Compound & Case & Theory & Remark & Result \\
\hline
clean Cu$_{2}$O(111) & C atom (in C2H5; bonded to 2 H and C, and to O of the surface) of reacted GaEt3 (split into C4H10Ga (on O) and C2H5CuO (with CuO from the slab, with no bond to the surface)), adsorption density 0.81 nm⁻² & r²SCAN+rVV10 & another termination may be more stable; the surface is metastable, as it has a lower form; includes a rearrangement of the slab; other products may be lower & bond length d(C-H) 1.10 Å; C-C bond distance 1.51 Å; r(C_ads–O_surf) 1.44 Å; z coordinate relative to the highest non-hydrogen atom of the slab without adsorbate 1.8 Å \\
clean c-TaN(100) with a distorted structure & C atom (bonded to 2 H, C and Al) of intact adsorbed AlEt3, adsorption density 0.65 nm⁻² & r²SCAN+rVV10 & the thin slab distorts; the surface is metastable, as it has a lower form & bond length d(C-H) 1.10 Å; C-C bond distance 1.54 Å; bond length d(C-Al) 1.97 Å; z coordinate relative to the highest non-hydrogen atom of the slab without adsorbate 3.3 Å \\
α-cristobalite SiO2(101) with 4.9 single silanols per nm² & C atom (in C9H24N3O3Zr; bonded to H, N, C and O) of the adsorbed product of the step O-Zr(NEtMe)3* + O3 → O-Zr(NEtMe)2(NMeCHMe-OOOH)* (earlier: Zr(NEtMe)4 binds at O-H and loses NEtMe as HNEtMe), coverage 0.61 per nm² & r²SCAN+rVV10 & the product may have lower forms & bond length d(C-H) 1.09 Å; bond length d(C-N) 1.38 Å; C-C bond distance 1.51 Å; bond length d(C-O) 1.59 Å; z coordinate relative to the highest non-hydrogen atom of the slab without adsorbate 1.7 Å \\
Si(100)-(2×1):H with H–Si–Si–H dimers & C atom (in C8H18N2Ni; bonded to 3 H and C; C-C 1.50 Å) of the adsorbed product of the step Si-H* + Ni(iPr-amd)2 → Si-Ni(iPr-amd)* + HiPr-amd (iPr-amd = N,N'-diisopropylacetamidinato), adsorption density 0.85 nm⁻² & r²SCAN+rVV10 & the product may have lower forms & bond length d(C-H) 1.09 Å; z coordinate relative to the highest non-hydrogen atom of the slab without adsorbate 5.5 Å \\
bare Pt(111) surface & C atom (in C9H15Pt; bonded to 2 H and C, and to Pt of the surface) of the adsorbed product of the step Pt(MeCp)Me3 → C9H15Pt* + H* (Pt(MeCp)Me3 dissociates at a C-H bond of the ring's methyl), adsorption density 0.94 nm⁻² & r²SCAN+rVV10 & the program warned about the relaxation's electronic state; the product may have lower forms & bond length d(C-H) 1.09 Å; C-C bond distance 1.45 Å; r(C_ads–Pt_surf) 2.09 Å; z coordinate relative to the highest non-hydrogen atom of the slab without adsorbate 2.2 Å \\
hydroxylated wurtzite ZnO(10-10), with 3.0 terminal OH, 3.0 bridging OH and 3.0 H2O per nm² & C atom (in C2H6In; bonded to 3 H and In; one of 2 alike) of the adsorbed product of the step O-H* + InMe3 → O-InMe2* + CH4, coverage 0.75 per nm² & r²SCAN+rVV10 & the product may have lower forms & bond length d(C-H) 1.09 Å; bond length d(C-In) 2.14 Å; z coordinate relative to the highest non-hydrogen atom of the slab without adsorbate 2.1 Å \\
bare CoSi2(111), ending in a Si-Co-Si trilayer & C atom (bonded to H and 2 C; one of 3 alike) of intact adsorbed NiCp2, coverage 0.91 per nm² & r²SCAN+rVV10 & partly dissociated, with a bond stretched by over 18% & bond length d(C-H) 1.08 Å; d$_{min}$(C–C) 1.40 Å; maximum bond distance r$_{max}$(C–C) 1.41 Å; z coordinate relative to the highest non-hydrogen atom of the slab without adsorbate 3.3 Å \\
bare Cu(111) surface & C atom (in CH3; bonded to 3 H, and to 3 Cu of the surface; one of 2 alike) of the adsorbed product of the step AlMe* → Al* + Me* (earlier: AlMe3 monomer dissociates at its bond to Me, then the fragment gives Me to the face), adsorption density 1.14 nm⁻² & r²SCAN+rVV10 & the product may have lower forms & bond length d(C-H) 1.10 Å; smallest r(C–Cu) to a substrate atom 2.19 Å; longest adsorbate–surface C–Cu bond 2.22 Å; z coordinate relative to the highest non-hydrogen atom of the slab without adsorbate 1.7 Å \\